[r2SCAN meta-GGA] Au₃In₄Sn₂ (100) (space group I4̄m2), 7.0 Å slab: average nearest-neighbor distance ⟨dNN⟩ = 2.823 Å, shortest interatomic distance d_min = 2.752 Å
[r2SCAN meta-GGA] PtPd2Al (space group Fmmm), neutral Pt-on-Al antisite, 32-atom cell, from the pure elements: E_f = 3.26 eV